At the DD-PBE0 on HSE06 geometries level, a gallium vacancy paired with titanium replacing gallium (VGa–TiGa) in beta-gallium oxide (charge +1, spin 1/2, on the Ga site with 4 O at a mean 1.84 Å and the Ga site with 4 O at a mean 1.84 Å, about C2 symmetry, nucleus: O with 4 Ga at 1.88 to 2.10 Å, 2.79 Å from the atom with the most spin, mean of 2 alike) (remark: the ground state is unsure; may be spin-contaminated) shows a ¹⁷O hyperfine coupling (Axx + Ayy + Azz)/3 of -3.25 MHz, a ¹⁷O anisotropic HFCC A_aniso (A∥ = A_iso + 2A_aniso) of -3.94 MHz, a ¹⁷O quadrupolar coupling constant CQ of -2.30 MHz and a spin-up minus spin-down electron count in the atom's Voronoi cell of 0.020 electrons. According to rev-vdW-DF2, COOH* on Rh(111) with C5H5 preadsorbed at 1.3 nm⁻² (slab area 1.57 × 10⁻¹⁴ cm² per cell) (remark: this method missed its lab check on clean surfaces; the clean surface's cell may differ in width) has a coverage-induced change in adsorption energy from the clean surface (positive if weaker) of -0.07 eV. At the DFT (LDA) level, wurtzite Al0.75Sc0.25N with Hf on 4.17% of the cation sites and C on 4.17% of the anion sites (stress-free, one quasi-random Al34Sc12Hf2C2N46 cell, uniform polarization reversal through the layered hexagonal structure) (remark: the same calculation in r2SCAN+rVV10 missed its lab check; real films switch at far lower fields) shows a homogeneous-switching coercive field from the path's steepest slope, forward of 10.2 MV/cm and a theoretical intrinsic coercivity from the steepest slope of the polarization-reversal path, backward of 11.0 MV/cm. At the ωB97M-V/SMD//B3LYP-D4 level, the aqueous cleavage of the Zn-O bond of Zn(OH)(H2O)2-OZn(OH)(H2O)2 (a cluster model of an oxide of In, Ga, Zn or Sn, such as IGZO or ITO) by H2PO4⁻ (3 further explicit waters, etchant at 1 mol/L, a path on which the metal first binds the new group) (remark: this method missed its lab check; includes the metal's uptake of water; the metal may hold too few waters; forms with a further bridge, which can be much lower, were left out) shows an electronic energy of TS2 (H transfer) relative to the separated reactants of -104.0 kJ/mol and an electronic energy of TS3 (Zn-O bond cleavage) relative to the separated reactants of -98.8 kJ/mol. At the TASK level, interstitial H atom in the vicinity of the a-Al2O3/a-Si3N4 interface (2.3 Å from interface 2 in a-Si3N4, bonded to 1 N for q = +1 and to 1 Al + 1 Si for q = -1) (remark: one site in one model; shallow levels aren't counted; its depth differs with its charge) shows a stable charge state at the VBM of amorphous Si3N4 of 1 e and a most stable charge state when EF lies at the CBM of a-Si3N4 of -1 e. At the r2SCAN ΔSCF on r2SCAN+rVV10 geometries level, an F atom (in F5Mo; bonded to Mo; F-Mo 1.85 Å; one of 2 alike) of reacted MoF6 (split into F5MoO (with O from the slab, on Zn) and F (on Zn)) on bare wurtzite ZnO(10-10) (coverage 0.75 per nm²) (remark: its lab check passed, but had no case like this; other products may be lower; less sure, as electrons probably drifted into a level that the hole pulls down) shows a F 1s binding energy (referenced to the vacuum level of the adsorbate-free surface, calibrated to one measured line) of 690.53 eV. At the RPBE ΔSCF on r2SCAN+rVV10 geometries level, a C atom (in C14H18Ru; bonded to H and 2 C, and to Ru of the surface; C-C 1.44 Å, C-surface Ru 2.26 Å; one of 2 alike) of reacted Ru(EtCp)2 (rearranged) on clean Ru(0001) (surface coverage 0.99 nm⁻²) (remark: not checked against measurements; other products may be lower) shows a core-level C 1s binding-energy shift (relative to C bonded to H, 2 C and Ru in gaseous Ru(EtCp)2, a mean over 8 such atoms, after adding the adsorbate-free surface's work function) of -0.74 eV. At the DFT-PBEsol level, O at the Σ5 (001) twist grain boundary in fcc Al (one solute atom per 0.80 nm²) (remark: only its sign in r2SCAN was checked against measurements) shows a change in ideal work of separation per segregant atom, Rice-Wang thermodynamic model, segregant at its most favourable site on either fracture surface (negative if embrittling) of 0.04 eV. According to ωB97X-D3(BJ), the gas-phase CuI + CH4 → CuH(CH3)I oxidative addition transition state (reaction in the triplet state) has a modulus of the imaginary frequency ω‡ of 1315 cm⁻¹, a total Hirshfeld charge of the reactant 1 fragment of 0.09 e and a net spin population (α − β) on the first reactant moiety of 1.19. At the rev-vdW-DF2 level, (CH3)3CNH2 adsorbed on Al-terminated Al3Ta(110) precovered with 17.2 Al per nm² (1.4 nm² cell) shows a shortest interfacial N–Al bond, adsorbate N to surface Al of 2.10 Å, a d_C–C of the adsorbed species of 1.53 Å and a d_C–N of the adsorbed species of 1.51 Å. At the r2SCAN + T-matrix level, hydrogen replacing nitrogen (HN) in wurtzite indium nitride (charge state +2) (remark: not checked against measurements; the defect's scattering is probably a little low; a charged defect's resonance can depend on the cell's size; rough, as an atom is too loosely held to be harmonic) shows a first (lowest) phonon-scattering resonance frequency, from phase shifts, whether sharp or broad of 1.5 THz. At the rev-vdW-DF2 level, the reaction HCl* → Cl* + H* on Ru/Si-terminated CsCl-type RuSi(110) precovered with 3.1 Cl per nm² (slab area 0.97 × 10⁻¹⁴ cm² per cell) (remark: this method missed its lab check on clean surfaces' barriers; an adsorbed state may be short-lived) shows an activation energy from the adsorbed reactant of 0.04 eV. According to DD-r2SCAN, Zr on Si's site next to interstitial O in alpha-quartz SiO2 in P3221 (net spin 1 μB at charge -1 and 0 μB at charge -2, in a metastable form at charge -1) (remark: such values missed their lab check) has an Eem for electron capture at q = -1 (vertical, if radiative) of 2.38 eV, an E_opt (vertical), electron photoionization to the conduction band from charge -2 of 6.63 eV, a vertical emission energy for radiative capture of a hole by the defect in charge state -2 of 3.95 eV and a vertical optical ionization energy, hole to the valence band, initial charge state -1 of 8.20 eV. At the DD-PBE0 on HSE06 geometries level, tungsten replacing hafnium paired with fluorine replacing oxygen (WHf–FO) in HZO in No. 7 (polar orthorhombic phase, Hf and Zr in alternate (001) planes, charge 0, spin 3/2, on the O site with 2 Hf and 1 Zr at a mean 2.11 Å, about C1 symmetry, nucleus: O with 1 Hf at 2.04 Å and 2 Zr at 2.04 to 2.15 Å, 2.8 Å from the atom with the most spin) shows a ¹⁷O hyperfine coupling (Axx + Ayy + Azz)/3 of -10.2 MHz, a ¹⁷O anisotropic HFCC A_aniso (A∥ = A_iso + 2A_aniso) of -1.07 MHz, a ¹⁷O quadrupolar coupling constant CQ of -0.93 MHz and a spin-up minus spin-down electron count in the atom's Voronoi cell of 0.041 electrons. According to DFT-PBEsol, rock salt AlN with Li on 2.08% of the cation sites and Hf on 4.17% of the cation sites (stress-free, one quasi-random Al45Hf2LiN48 cell) (remark: not checked against measurements) has a lattice constant a of 4.079 Å. According to RPBE, interstitial H at the metastable form of the coincidence interface of IrAl(110) with O-terminated α-quartz SiO2(0001) (solute coverage 1 atom per 1.27 nm², 10:6 coincidence cell, 0° rotation, SiO2 strained 1.4% and -0.6%) (remark: the same calculation in r2SCAN missed its lab check; an idealized interface, with no sites tried inside the SiO2; the partner has distorted; the clean interface may be only metastable; the fracture surfaces are metastable; the conductor would break within itself first; the bare oxygen-rich face may have a lower form) has a ΔW_sep per solute atom (Rice-Wang), solute on the IrAl fracture surface, negative for embrittlement of -0.14 eV. According to LAK with a full core hole on r2SCAN geometries, an O atom (neighbours Ga at 1.84 Å (which has 4 O), Ga at 1.87 Å (4 O), Ga at 2.13 Å (6 O)) in amorphous 1:4:1 indium-gallium-zinc oxide (pristine structure from quench run 8, 1 eV line broadening, absolute energy scale set by the measured peak of ZnO) (remark: such values missed their lab check; a learned potential made the glass) has an O K-edge absorption onset at a cross section of 0.25 Mb of 532.28 eV, an intensity-weighted mean energy of the O K-edge absorption (528–548 eV) of 538.69 eV, an O K-edge XANES peak energy (peak 1 of 4) of 534.2 eV, an absorption peak position E_peak at the O K edge (peak 2 of 4) of 536.9 eV, an energy of the 3rd of 4 absorption maxima at the oxygen K edge of 541.2 eV and an E_peak (O K-edge XAS, peak 4 of 4) of 544.9 eV. According to RPBE//rev-vdW-DF2, AlI3* dissociating to AlI2* + I* on Al/Sc-terminated Al3Sc(111) at 2.5 acac/nm² (2.03 nm² cell, acac: acetylacetonate) (remark: the layer rearranges into a higher form than its reference, and a lower one may exist; any barrier to entering the layer is left out) has a transition-state level on the energy profile, with the gas-phase reactant as zero of 1.05 eV. At the DD-PBE0 on HSE06 geometries level, platinum replacing silicon (PtSi) in 4H-silicon carbide in No. 186 (4H polytype, charge -2, spin 1, on the hexagonal site of Si, about C3v symmetry, nucleus: C with 4 Si at 1.86 to 1.90 Å, 4.78 Å from the atom with the most spin, mean of 3 alike) (remark: the ground state is unsure) shows an isotropic HFCC for ¹³C of 2.00 MHz, a ¹³C anisotropic hyperfine parameter b (A∥ = a + 2b) of 0.28 MHz and a spin-up minus spin-down electron count in the atom's Voronoi cell of 0.004 electrons. At the r2SCAN-D4//ωB97X-D3(BJ) level, the gas-phase ion-pair formation e⁻ + Co(tBu-dad)2 → Co(tBu-dad)⁺ + tBu-dad⁻ + e⁻ (tBu-dad: 1,4-di-tert-butyl-1,4-diazabutadiene) (remark: not checked against measurements) shows a thermodynamic threshold (T = 0 K) of 8.57 eV. According to PBEsol on r2SCAN geometries, iron diffusing by the vacancy mechanism in tantalum diboride in No. 191 (Ta-site substitutional–vacancy pair, vacancy also on the Ta site) (remark: the same calculation in r2SCAN missed its lab check; an upper bound) has an activation energy of diffusion at a fixed vacancy concentration of 5.16 eV. At the optB88-vdW//rev-vdW-DF2 level, the reaction TaCl5* → TaCl4* + Cl* on Si-terminated TaSi2(10-12) precovered with 7.9 Cl per nm² (1.53 nm² cell) (remark: the same calculation in rev-vdW-DF2 missed its lab check on clean surfaces' barriers; the layer has a lower arrangement that the search missed; the saddle has no imaginary mode on a rigid slab; the surface itself rearranges; counts from the reactant's rearranged layer; the top may be too high, as its layer is in a higher form than the reactant's; may include a further rebuilding of the surface) shows a transition-state level on the energy profile, with the gas-phase reactant as zero of 1.24 eV. At the HSE06 (partly with r2SCAN force constants) + T-matrix and Boltzmann transport level, Zr on Ga's site in zinc-blende GaAs in F-43m (neutral, 1 unpaired electron, 1e20 defects/cm³) (remark: the same calculation in r2SCAN missed its lab check; leaves out scattering by the defect's spin or reorientation; from a small supercell, whose images affect the defect strongly) shows an average phonon-defect relaxation rate 1/τ at 0.5 THz, mass mismatch only of 0.0010 ns⁻¹, an average phonon-defect relaxation rate 1/τ at 1 THz, mass mismatch only of 0.021 ns⁻¹, an average phonon-defect relaxation rate 1/τ at 1.5 THz, mass mismatch only of 0.18 ns⁻¹, an average phonon-defect relaxation rate 1/τ at 2 THz, mass mismatch only of 1.8 ns⁻¹, an average phonon-defect relaxation rate 1/τ at 3 THz, mass mismatch only of 3.1 ns⁻¹ and an average phonon-defect relaxation rate 1/τ at 4 THz, mass mismatch only of 0.51 ns⁻¹. According to r2SCAN+rVV10, B-Y co-doped h-BN-like AlN (8.33% B, 8.33% Y of cation sites), constrained to be planar (zero pressure, one Al40B4Y4N48 SQS) has an effective coordination number (ECN) of N of 3.5 and an average length of bonds to N of 1.863 Å. According to hybrid DFT (HSE06), carbon replacing oxygen (CO) in rutile tin dioxide (spin magnetic moments of 1 and 0 μB in charge states +3 and +2, respectively) (remark: it has rearranged away from the named sites; the same atoms are lower as another defect; one vibration describes it poorly; from an extrapolated curve; such barriers missed their lab check, and real ones can be far lower) has an Eb,n (classical, CC diagram, q = +3 before capture) of 0.36 eV, an activation barrier for capture of an electron at charge +3, Marcus model of 0.16 eV and a Marcus activation energy for hole capture by the defect in charge state +2 of 0.00 eV. At the hybrid DFT (HSE06) level, silicon replacing gallium paired with lithium replacing gallium (SiGa–LiGa) in hexagonal gallium nitride (0 charge state, S = 1/2, symmetry close to Cs) shows a total gallium spin population of -0.02 electrons, a total lithium spin population of 0.02 electrons, a total nitrogen spin population of 1.00 electrons and a total silicon spin population of 0.00 electrons. According to DFT (r2SCAN), an extra Co atom in amorphous SiOₓ with x = 1.75 (in the +2 charge state, mean over the most stable site of each cell) (remark: the glass is a bond-switching model) has a net magnetic moment (spin) of 3 μB. According to HSE06 on r2SCAN geometries, an O atom (bonded to 1 In and 2 Ga; 3.84 Å from the defect) at interstitial H (charge +1; as a hydroxyl; nearest metals In at 2.5 Å, In at 2.6 Å, In at 2.8 Å, Ga at 2.9 Å and In at 3.0 Å) in amorphous In-Ga oxide (In:Ga = 2:1) (remark: such values missed their lab check; a learned potential made the glass; includes a lasting rearrangement of the glass) has a ¹⁷O quadrupolar coupling constant C_Q of 5.17 MHz. According to r2SCAN+rVV10//rev-vdW-DF2, an adlayer of cod on Al/Cu-terminated η2-CuAl(001) (axes b < c < a) (1.48 nm² cell, cod: 1,5-cyclooctadiene) (remark: not checked against measurements; at best metastable in rev-vdW-DF2; a forced packing, past saturation) has an average binding energy per adsorbate at 4.7 per nm², with negative meaning bound of 1.05 eV. According to r2SCAN ΔSCF on r2SCAN+rVV10 geometries, a C atom (in CH3; bonded to 3 H, and to Ir of the surface) of the adsorbed product of the step OMe* → O* + CH3* (earlier: OMe is adsorbed alone) on bare Ir(111) (coverage 0.98 per nm²) (remark: the product may have lower forms) has a C 1s core-level binding energy relative to EF (calibrated against one experimental peak) of 282.47 eV. According to r2SCAN+rVV10 with PBEsol's Born charges and ε∞, NaTaO3 perovskite (monodomain (110) epilayer at 0 K, -2% equibiaxial strain, Pnma, pseudocubic a ≤ b, fixed-strain boundary conditions) (remark: this method missed its lab check; its force constants are noisier than usual; the soft mode is very sensitive to the pseudopotentials) has a static relative permittivity εr (lowest principal value) of 52.9, an intermediate principal component of the diagonalized static dielectric tensor of 92.8 and a max. principal static k-value of 151. According to PBEsol + harmonic transition-state theory on rescaled r2SCAN geometries and vibrations, an extra S atom in amorphous Ta36Si14N50 (mean over cells, no tunneling) (remark: not checked against measurements; a cell of the glass isn't fully settled; the settled glass's own saddles weren't calculated, which makes the barrier unsure; a most stable site has a host atom moved to another place, and a lower one may have been missed; mostly host atoms move at a saddle, so the prefactor is poor; leaves out a cell with no converged saddle; for H in metallic glasses such barriers are mostly above the measured ones; a learned potential made the glass; may be off by several orders of magnitude) has a decimal logarithm of diffusivity D in m²·s⁻¹ at T = 25 °C of -63.5, a decimal logarithm of diffusivity D in m²·s⁻¹ at T = 100 °C of -52.1 and a decimal logarithm of diffusivity D in m²·s⁻¹ at T = 400 °C of -31.9.